First-principles data

We ran harmonic transition-state theory on rev-vdW-DF2 on CNH2* → NH2* + C* on Ru(10-11) (remark: this method missed its lab check on barriers) and found that its decadic logarithm of the forward rate coefficient in s⁻¹ at 200 °C is 2.0, its decadic logarithm of the forward rate coefficient in s⁻¹ at 300 °C is 4.0, its decadic logarithm of the forward rate coefficient in s⁻¹ at 400 °C is 5.5 and its log10 k_b (s⁻¹ per site, unit coverages) at 300 °C is -2.6.